Calculated properties

θ-Al2O3, hydrogen interstitial defect paired with a missing aluminum atom, charge 0, spin 1, on the Al site with 4 O at a mean 1.77 Å, about C1 symmetry, nucleus: Al with 6 O at 1.85 to 2.02 Å, 1.9 Å from the atom with the most spin, mean of 2 alike by HSE06 hybrid DFT -> quadrupole coupling eQVzz/h of ²⁷Al 3.49 MHz, field-gradient asymmetry η 0.29, net spin on the atom (in its Voronoi cell) -0.005 electrons, net s spin on the atom (in its PAW sphere) -0.003 electrons, net p spin on the atom (in its PAW sphere) -0.005 electrons, net d spin on the atom (in its PAW sphere) -0.001 electrons